At the DFT-r2SCAN level, Sc2Zn3Ge (Pmm2) shows an electric field gradient Vzz at Ge of 7.04 ×10²¹ V/m², a germanium electric field gradient (EFG) asymmetry parameter of 0.28, a Ge quadrupolar coupling magnitude of 33.4 MHz and a highest zero-field quadrupole resonance frequency of the Ge nuclei of 5.53 MHz.
According to r2SCAN+U+rVV10, K6FeBr8 (I4/mmm) has an electric field gradient Vzz at Fe of 20.6 ×10²¹ V/m² and an iron electric field gradient (EFG) asymmetry parameter of 0.06.
According to DFT-r2SCAN, Pd5Ag2Bi2 (C2/m) has an electric field gradient Vzz at Ag of 3.90 ×10²¹ V/m², a silver electric field gradient (EFG) asymmetry parameter of 0.92, an electric field gradient Vzz at Bi of -8.98 ×10²¹ V/m², a bismuth electric field gradient (EFG) asymmetry parameter of 0.23, a Bi quadrupolar coupling magnitude of 91.7 MHz and a highest zero-field quadrupole resonance frequency of the Bi nuclei of 15.2 MHz.
At the DFT-r2SCAN level, Ta4MnSi3 (I4/mcm) shows an electric field gradient Vzz at Ta of 9.46 ×10²¹ V/m², a tantalum electric field gradient (EFG) asymmetry parameter of 0.78, a Ta quadrupolar coupling magnitude of 725 MHz, a highest zero-field quadrupole resonance frequency of the Ta nuclei of 145 MHz, an electric field gradient Vzz at Mn of -5.27 ×10²¹ V/m² and a manganese electric field gradient (EFG) asymmetry parameter of 0.20.